HSE run on Hf5Sb4 (space group I4/m) (remark: doubtful: it includes the strain energy of another functional's geometry) finished: ΔE_f = -0.50 eV per atom
BEEF-vdW run on GdCoBC (space group Cc) finished: magnetic moment per atom = 1.72 μB/atom
LDA (VWN) run on Mg4Zn4S3O2SeTe2 (space group Pmm2) finished: density of states within about 0.4 eV of the Fermi energy = 0.085 states/eV per atom
WC run on BaHfAs2O8 (space group P-3), Ge-for-As substitution (Ge_As), 1/6 substitution (remark: doubtful: it includes the strain energy of another functional's geometry) finished: substitution energy = 0.53 eV
PET-OMAD-S (machine-learned potential) run on Sc4HfAl2 (space group R-3m), (10-11)-oriented surface, 4.1-Å-thick slab finished: surface formation energy = 1.45 J m-2
HSE run on CaAg2Se2 (space group P-3m1), In-for-Ca substitution (In_Ca), 1/6 substitution (remark: doubtful: it includes the strain energy of another functional's geometry) finished: substitution energy = 3.92 eV
HSE run on RbNiBr3 (space group P63/mmc), (10-10)-oriented surface, 6.3-Å-thick slab (remark: not the ground state) finished: magnetic moment per atom = 0.40 μB/atom
r²SCAN run on CaAl2O4 (space group P21/m), Be-for-Al substitution (Be_Al) (site 2 of 2), 1/8 substitution finished: cell parameter a = 5.536 Å, lattice constant b = 3.736 Å, lattice constant c = 7.081 Å, ⟨d⟩ from the doped site to its 6 NNs = 1.908 Å, relative change in volume per atom = -1.046 %
r²SCAN run on Pt2Si (space group P-62m), Cr substituting for Si (site 1 of 2), 11.1% Cr finished: density of states within about 0.4 eV of the Fermi energy = 0.320 states/eV per atom, degree of spin polarisation around E_F = 28.94 %, M_tot per cell = 3.152 μB, largest atomic spin magnetic moment = 3.079 μB
WC run on Hf2Ag5Au3 (space group Amm2) finished: density of states within about 0.4 eV of the Fermi energy = 0.495 states/eV per atom
HSE run on Hg2Zn2Se3Te (space group P-4m2), neutral F interstitial, 32-atom cell (remark: doubtful) finished: M_tot per cell = 1 μB
rVV10 run on LaYO2Te (space group I4mm), (100)-oriented surface, 8.0-Å-thick slab finished: electron affinity χ = 1.83 eV